{"compound": "free-standing ZrO2 slab (parent phase: polar orthorhombic Pca21, orientation: (101), cation layers: 8)", "system": "polar axis c, with 1 × (OH⁻ added on the positive face and H⁺ added on the negative face) per 37 Å² cell", "method": "r2SCAN+rVV10", "remark": "not checked against measurements", "polar displacement at the film centre normalised to bulk, projected on the bulk polarisation direction [%]": 112, "modulus of the in-plane polar displacement uIP (cations relative to anions, slab centre) [Å]": 0.224, "mid-film polar displacement δz (cations relative to anions, z toward the positive face) [Å]": 0.234}
{"compound": "a free-standing (010) film of 6 cation layers cut from polar orthorhombic (Pca21) HfO2", "system": "polar axis c, with 1 NH3 taken up on each face per 26 Å² cell", "method": "r2SCAN+rVV10", "remark": "not checked against measurements", "polar displacement at the film centre normalised to bulk, projected on the bulk polarisation direction [%]": 107, "modulus of the in-plane polar displacement uIP (cations relative to anions, slab centre) [Å]": 0.308, "abs. OOP polar displacement, cations vs. anions, film center [Å]": 0.000}